Calculated properties

α-cristobalite SiO2(101) surface with 4.9 single silanol groups per nm², band of the O-H stretch of weakly hydrogen-bonded OH bonded to Si (the highest in wavenumber of 3 such; one mode per cell) at the reacting site after the step O-H* + HfI4 → O-HfI3* + HI, computational cell 1.6 nm² in area
functional: rev-vdW-DF2
remark: the product may have lower forms
mean length of the bonds involved in the stretch: 0.974 angstrom